Formula, System, Theory, Remark, "Dissociation energy for release of a free S atom, defect charge q = -1 in both initial and final states [eV]", Binding energy with respect to free atomic sulfur for a Fermi level at the GaN conduction-band edge (positive means favourable) [eV]
(V_N + S) near the interface of polar-oriented GaN with overlying Si3N4, "1.4 Å into the GaN from interface 1, the Ga face, (0001), of GaN against Si3N4", HSE06, one site in one model; a lower state of another sort isn't counted; not checked against measurements, 3.00, 4.39